DFT results

compound  space group  case  theory  remark  result  experiment
BGa3Al4N8  P3m1  -  LDA  -  conduction-band effective mass 0.30 m0  -
In4P3Sb  Amm2  +1.5% biaxial strain in the (100) plane  PBEsol  -  energy relative to the unstrained structure 4.356 meV/atom; half-trace of the in-plane stress tensor (compression negative) 1.669 GPa  -
ScPdAg  No. 63  -  r²SCAN+SOC  -  electronic density of states near the Fermi level (within about 0.2 eV) 0.463 states/eV per atom  -
Sc3HfZr2Ni6  C2/m  -  HISS  -  electronic density of states near the Fermi level (within about 0.4 eV) 0.476 states/eV per atom  -
BSi2As  No. 122  -  PET-MAD-S 1.6+D3(BJ) (machine-learned potential)  -  V/N 16.0 A^3/atom  -
Y2CuAgC  P4/mmm  -  PBEsol  -  bulk modulus B 102 GPa  -
Cs2AgRhH6  No. 164  -  PET-OMAD-S (machine-learned potential)  -  stiffness matrix element C44 3.25 GPa; Poisson's ratio from the Hill-averaged bulk and shear moduli 0.304  -
SnSiO4  No. 65  +3% biaxial strain parallel to (010)  DD-RSH-CAM  -  calculated minimum direct band gap 4.564 eV  -
ScCo2Sn  No. 225  under 10 GPa  PET-OMat-S (machine-learned potential)  without LO-TO splitting  top zone-centre optical mode 286 cm⁻¹  -
Ti3AlC  Pm-3m  +2.4% biaxial strain in the (001) plane  PBEsol  -  lowest zone-center optical phonon frequency (negative if imaginary) 212.7 cm⁻¹  -
Zn4SeSPo2  No. 82  uniaxial [110] strain of +3%, laterally clamped  HSE06  -  calculated minimum direct band gap 1.095 eV  -
LiTaF6  No. 225  -  r²SCAN+SOC  -  V/N 15.0 A^3/atom  -
Ta2Zr5  No. 139  -  HSE06  -  calculated energy band gap 0.00 eV  -
MgIn8  I4/mmm  -  PBEsol  -  E_f -0.02 eV/atom  -
SnGeSeTe  No. 160  under 0.5 GPa  r²SCAN  -  lowest zone-center optical phonon frequency (negative if imaginary) 58.47 cm⁻¹; κ_l,avg (300 K) 2.014 W/mK; in-plane (⊥ c) lattice thermal conductivity at 300 K 2.463 W/mK; κ_L,c(300 K) 1.116 W/mK; average lattice thermal conductivity of the isotopically pure crystal at 300 K 2.044 W/mK  -
InGaZnO4  No. 160  (11-20) plane strained biaxially by -3%, remaining dimensions unchanged  HSE06  -  calculated minimum direct band gap 3.242 eV  unstrained InGaZnO4 (R-3m): band gap = 3.5 eV (single crystal)
MgBe5S2Te4  No. 156  -3% uniaxial deformation along [0001]  HSE06  without LO-TO splitting  top zone-centre optical mode 646 cm⁻¹  -
ScHf2Pt3  P4/mmm  -  r²SCAN+SOC  -  E_f -1.10 eV/atom  -
CsK2As  Fm-3m  -  PBE0  -  calculated energy band gap 2.07 eV  -
Au2CrO2  No. 164  -  r²SCAN+SOC  doubtful  electronic density of states near the Fermi level (within about 0.2 eV) 0.366 states/eV per atom  -
Mg2SeTe  No. 123  -  PBEsol  -  bulk modulus B 56 GPa  -
CdAu2Al  No. 8  -  r²SCAN  -  electronic density of states near the Fermi level (within about 0.2 eV) 0.239 states/eV per atom; average Fermi velocity 10.95 10⁵ m/s; direction-averaged ω_p 7.118 eV; ρ × λ (directional average) 12.34 10⁻¹⁶ Ω m²  -
BaCaF4  Cmcm  -  HSE06  -  calculated energy band gap 7.99 eV  -
Ta3MoAl2C2  No. 156  -  PBEsol  without LO-TO splitting  top zone-centre optical mode 682 cm⁻¹  -
Cu3Au-type TiIr3  -  -  rSCAN  -  electronic density of states near the Fermi level (within about 0.4 eV) 0.681 states/eV per atom  -
Ba2HfO4  No. 139  -  PBEsol  -  lowest zone-center optical phonon frequency (negative if imaginary) 82.01 cm⁻¹; average high-frequency dielectric constant 4.469; direction-averaged n(0) 2.114; birefringence (n_e − n_o) 0.032  -
SrTiO3  R-3  -  HSE06  -  calculated minimum direct band gap 5.448 eV  SrTiO3 (cubic perovskite): smallest direct gap = 3.75 eV (Γ-Γ)
W3P2N  No. 155  -  r²SCAN  -  electronic density of states near the Fermi level (within about 0.4 eV) 0.494 states/eV per atom; E_mix (ref. WN and WP, both P-6m2) 230.6 meV/atom  -
BaSrCu  No. 107  -  r²SCAN  -  length of lattice vector a 3.917 Å; lattice parameter c 14.69 Å; mass per unit volume 4.250 g/cm^3; mean nearest-neighbour (NN) spacing 3.308 Å  -
InAu2AsS4  No. 1  under 6 GPa  PBEsol  -  V/N 19.2 A^3/atom  -
Pd2CuAl  No. 65  -  r²SCAN  -  V/N 13.6 A^3/atom  -
ScInNb2O8  No. 3  -  mBJ  doubtful  orientationally averaged effective hole mass (harmonic average) 2.886 m0  -